Calculated properties

Q: What does r2SCAN give for Au5Ni3 in Cmmm?
A: The DOS near EF (about ±0.4 eV) is 0.904 states/eV per atom, the spin polarization P close to the Fermi level is -62.23 % and the maximum local spin moment is 0.754 Bohr magnetons.

Q: What does LDA give for ordered Si0.5Ge0.5SSe in P2_1 (remark: doubtful: it includes the strain energy of another functional's geometry)?
A: The ΔHf is -0.4 eV per atom.

Task: estimate the BEEF-vdW result for ordered Cd0.5Zn0.5S(0 1 0) surface in Pmc2_1 (6.9 Å thick).
Answer: CBM depth below vacuum 4.1 eV

Q: What does PBEsol give for BiHg2Ba2K2Sb in P-4m2 (remark: doubtful)?
A: The conduction-band effective mass is 0.19 m_0.

Q: What does PET-OMat-S (machine-learned potential) give for the (110) surface of Ta5Mo in P4/mmm (9.2 Å film)?
A: The surface energy is 2.3 J/m².

Task: estimate the rSCAN result for Al3Pd4La in C2/m.
Answer: calculated energy band gap 0.0 eV

Q: What does r2SCAN give for a neutral H interstitial in Sr2Mg5Si3 in P4mm (30-atom cell)?
A: The DOS near EF (about ±0.4 eV) is 0.229 states/eV per atom.

Q: What does HSE06 give for Al2ZnAg9 in P4/mmm?
A: The DOS near EF (about ±0.4 eV) is 0.252 states/eV per atom.

Q: What does r2SCAN give for ordered Ta0.5Nb0.5Ru2Rh in P4/mmm?
A: The lattice parameter along the a axis is 5.456 angstrom and the cell length c is 3.890 angstrom.

Q: What does HSE06 give for the (100) surface of Ag2Cu7 in C2/m (20.8 Å film)?
A: The work function is 4.2 eV.

Task: estimate the LDA result for L12 NiFe3 (remark: doubtful).
Answer: average Fermi velocity 2.623 10⁵ m/s

Task: estimate the PBEsol result for a nanosheet of TiSSe (remark: doubtful).
Answer: work function 5.5 eV

Q: What does r2SCAN+rVV10 give for a neutral missing Mo atom (v_{Mo}) (site 1 of 3) in Mo3TaSe4Te4 in Cm (periodic cell with 24 atoms)?
A: The DOS near EF (about ±0.4 eV) is 0.455 states/eV per atom.

Task: estimate the PBEsol result for Rh5Ta4Mg(1 1 0) surface in P4/mmm (8.2 Å thick).
Answer: surface energy 2.6 J/m²

Task: estimate the optB86b-vdW result for GaY6Sb2 in P31m.
Answer: DOS near EF (about ±0.4 eV) 1.379 states/eV per atom

Q: What does MACE-MPA-0 (machine-learned potential) give for Ni7Ca3Si2 in R-3m?
A: The shear modulus (VRH average) is 42.26 GPa, the modulus of elasticity (Hill average) is 109.3 GPa, the elastic modulus C11 is 139.0 GPa, the elastic modulus C12 is 54.39 GPa, the elastic modulus C13 is 60.37 GPa and the elastic modulus C33 is 170.2 GPa.

Q: What does r2SCAN give for a neutral missing Ge atom (v_{Ge}) in ordered Si0.5Ge0.125Sn0.375 in Pmm2 (periodic cell with 32 atoms)?
A: The DOS near EF (about ±0.4 eV) is 0.191 states/eV per atom.

Q: What does HSE06 give for Zn2AgAu2Sr(10-10) surface in P-3m1 (15.4 Å thick)?
A: The calculated energy band gap is 0.0 eV.

Q: What does r2SCAN give for Cd substituting for Ag in Ag3VTe4 in P-43m (1 in 12)?
A: The calculated E_LUMO − E_HOMO is 0.120 eV.

Q: What does vdW-DF-cx give for a film, in (110) orientation, of Y5Te (slab thickness of about 13 Å)?
A: The work function is 2.4 eV.

Task: estimate the mTASK result for substitutional Pb on the In site (Pb_{In}) in Ge2BiInTe5 in P3m1 (1-in-4 replacement).
Answer: DOS near EF (about ±0.4 eV) 0.165 states/eV per atom

Q: What does r2SCAN+D3(BJ) give for substitutional Br on the Se site (Br_{Se}) (site 1 of 4) in WTaS2Se2 in Pm (1-in-8 replacement)?
A: The lattice parameter along the a axis is 5.732 angstrom, the lattice parameter b is 3.310 angstrom, the cell length c is 12.45 angstrom, the mean dopant-site bond length (CN = 3) is 2.597 angstrom and the ΔV/V (per-atom volumes) is -1.635 %.

Task: estimate the HSE06 result for substitutional Ru on the Si site (Ru_{Si}) (4-fold site) in benitoite-type BaSi4O9 (1-in-8 replacement).
Answer: calculated largest energy gap near the Fermi level 3.174 eV and calculated E_LUMO − E_HOMO 3.174 eV

Q: What does r2SCAN give for Mo on a lattice site (Mo_{Rh}) in fcc rhodium (1-in-27 replacement)?
A: The lattice parameter along the a axis is 3.805 angstrom, the mean dopant-site bond length (CN = 12) is 2.660 angstrom and the ΔV/V (per-atom volumes) is 0.389 %.

Task: estimate the PBEsol result for ZnCa2NAs(0 1 0) surface in P2_1/m (5.7 Å thick).
Answer: calculated minimum direct band gap 1.065 eV

Task: estimate the HSE06 result for Bi substituting for Te in AgCd2AlTe4 in I-42m (1 in 16) (remark: doubtful: it includes the strain energy of another functional's geometry).
Answer: substitutional energy 2.1 eV

Q: What does vdW-DF-cx give for Ag2Ca3(1 0 0) surface in P4/mbm (4.0 Å thick) (remark: doubtful)?
A: The DOS near EF (about ±0.2 eV) is 0.928 states/eV per atom.

Task: estimate the r2SCAN result for Mo10Ta(1 0 0) surface in C2/m (11.2 Å thick).
Answer: work function 3.7 eV

Q: What does SevenNet-l3i5 (machine-learned potential) give for NbWMo2Si2Ge6 in Imm2?
A: The shear modulus (VRH average) is 81.17 GPa, the modulus of elasticity (Hill average) is 209.3 GPa, the frequency of the highest optical mode at Γ in the computed cell is 340.6 cm⁻¹, the Voigt-Reuss-Hill Poisson ratio ν_VRH is 0.289, the polycrystalline P-wave velocity is 5.586 km/s and the vt (polycrystal) is 3.040 km/s.

Task: estimate the HSE06 result for Cs2GeBr6(1 1 1) surface in Fm-3m (12.3 Å thick).
Answer: calculated energy band gap 2.4 eV

Q: What does PBEsol give for ordered TaPd9In0.5Ga1.5 in I4/mmm?
A: The mean atomic volume is 15 Å³ per atom.

Task: estimate the HSE06 result for BiMnCsCl6(11-20) surface in P312 (3.4 Å thick).
Answer: surface energy 0.1 J/m²